First-principles data

Calculations on potassium difluoroiodate (KIO₂F₂) (Pca2₁, orthorhombic) with DFT (r2SCAN) yield a clamped-ion dielectric permittivity ε(∞) of 2.73. Calculations on BaB₃O₅(OH) (P2₁, monoclinic) with DFT (r2SCAN) yield a clamped-ion dielectric permittivity ε(∞) of 2.67, a lowest zone-centre optical mode frequency of 62 cm⁻¹ and a highest zone-centre vibrational frequency including the LO shift of 2968 cm⁻¹. Calculations on Ba4OI6 (P63mc) with DFT (r2SCAN) yield a clamped-ion dielectric permittivity ε(∞) of 3.84. Calculations on Ba₅Zr₅Ge₂S₁₉ (P2₁/m, monoclinic) with DFT (r2SCAN) yield a clamped-ion dielectric permittivity ε(∞) of 7.82. Calculations on TlCuZrS₃ (Cmcm, orthorhombic) with DFT (r2SCAN) yield a clamped-ion dielectric permittivity ε(∞) of 9.36, a wavenumber of the softest optical phonon of 30 cm⁻¹, a highest zone-centre vibrational frequency including the LO shift of 341 cm⁻¹, a largest principal refractive index of 3.23 and an average Tl BEC of 2.31 e. Calculations on Tm₃ScTe₆ (C2/m, monoclinic) with DFT (r2SCAN) yield a clamped-ion dielectric permittivity ε(∞) of 8.78, a wavenumber of the softest optical phonon of 57 cm⁻¹, a highest zone-centre vibrational frequency including the LO shift of 223 cm⁻¹, a largest principal refractive index of 3.06 and a largest principal component of the Born dynamical charge on scandium of 5.29 e. With DFT (r2SCAN), we obtain for GeAsTe₂I (P3m1, trigonal) a clamped-ion dielectric permittivity ε(∞) of 25.71. Calculations on cesium stannate (Cs₂SnO₃) (Cmcm, orthorhombic) with DFT (r2SCAN) yield a clamped-ion dielectric permittivity ε(∞) of 3.34, a lowest zone-centre optical mode frequency of 50 cm⁻¹ and a highest zone-centre vibrational frequency including the LO shift of 673 cm⁻¹. Calculations on bismuth tungstate (Bi₂WO₆) (Fmm2, orthorhombic) with hybrid DFT (HSE06) yield a clamped-ion dielectric permittivity ε(∞) of 5.06, a lowest zone-centre optical mode frequency of 40 cm⁻¹ and a highest zone-centre vibrational frequency including the LO shift of 882 cm⁻¹. With DFT (r2SCAN), we obtain for Na₇TaAs₄ (Pmn2₁, orthorhombic) a clamped-ion dielectric permittivity ε(∞) of 6.60. With DFT (r2SCAN), we obtain for Rb₂Li₂ZrTe₄ (C2/m, monoclinic) a clamped-ion dielectric permittivity ε(∞) of 7.10, a wavenumber of the softest optical phonon of 50 cm⁻¹, a highest zone-centre vibrational frequency including the LO shift of 360 cm⁻¹, a largest principal refractive index of 3.03 and a largest principal component of the Born dynamical charge on zirconium of 8.61 e. With DFT (r2SCAN), we obtain for TiSnO₄ (P2/c, monoclinic) a clamped-ion dielectric permittivity ε(∞) of 5.28, a lowest zone-centre optical mode frequency of 143 cm⁻¹ and a highest zone-centre vibrational frequency including the LO shift of 791 cm⁻¹. With DFT (r2SCAN), we obtain for Li₂Be₂O₃ (C2/m, monoclinic) a clamped-ion dielectric permittivity ε(∞) of 2.70, a wavenumber of the softest optical phonon of 232 cm⁻¹, a highest zone-centre vibrational frequency including the LO shift of 1069 cm⁻¹ and a polar coupling factor 1/ε(∞) − 1/ε(0) of 0.262. With DFT (r2SCAN), we obtain for RbK2TbCl6 (R3) a clamped-ion dielectric permittivity ε(∞) of 2.38, a lowest zone-centre optical mode frequency of 36 cm⁻¹, a highest zone-centre vibrational frequency including the LO shift of 271 cm⁻¹ and an average frequency ω_avg of the polar lattice vibrations of 61 cm⁻¹. Calculations on Na₂Be(N₃)N (P2₁/c, monoclinic) with DFT (r2SCAN) yield a clamped-ion dielectric permittivity ε(∞) of 3.12, a wavenumber of the softest optical phonon of 31 cm⁻¹ and a highest zone-centre vibrational frequency including the LO shift of 2197 cm⁻¹. With DFT (r2SCAN), we obtain for silver niobate (AgNbO₃) (C2/m, monoclinic) a clamped-ion dielectric permittivity ε(∞) of 4.72, a lowest zone-centre optical mode frequency of 48 cm⁻¹, a highest zone-centre vibrational frequency including the LO shift of 866 cm⁻¹ and an average frequency ω_avg of the polar lattice vibrations of 124 cm⁻¹. With DFT (r2SCAN), we obtain for Cu3VSe4 (P-43m) a clamped-ion dielectric permittivity ε(∞) of 7.75, a lowest zone-centre optical mode frequency of 76 cm⁻¹, a highest zone-centre vibrational frequency including the LO shift of 353 cm⁻¹ and a polar coupling factor 1/ε(∞) − 1/ε(0) of 0.0065. Calculations on Pb₃IF₅ (P4/nmm, tetragonal) with DFT (r2SCAN) yield a clamped-ion dielectric permittivity ε(∞) of 4.15. With DFT (r2SCAN), we obtain for Ge7Si (P-43m) a clamped-ion dielectric permittivity ε(∞) of 15.56. Calculations on LiBaP (P-6m2) with DFT (r2SCAN) yield a clamped-ion dielectric permittivity ε(∞) of 7.71. Calculations on KTa₃O₅F₆ (P-6, hexagonal) with DFT (r2SCAN) yield a clamped-ion dielectric permittivity ε(∞) of 2.78, a lowest zone-centre optical mode frequency of 31 cm⁻¹, a highest zone-centre vibrational frequency including the LO shift of 941 cm⁻¹ and an average frequency ω_avg of the polar lattice vibrations of 86 cm⁻¹. With DFT (r2SCAN), we obtain for BaCaLu₂F₁₀ (I4/mmm, tetragonal) a clamped-ion dielectric permittivity ε(∞) of 2.45, a wavenumber of the softest optical phonon of 49 cm⁻¹ and a highest phonon frequency of 527 cm⁻¹. Calculations on Zn2P2S6 (C2/m) with DFT (r2SCAN) yield a clamped-ion dielectric permittivity ε(∞) of 6.06. With DFT (r2SCAN), we obtain for SbSeI (Pnma) a clamped-ion dielectric permittivity ε(∞) of 9.77.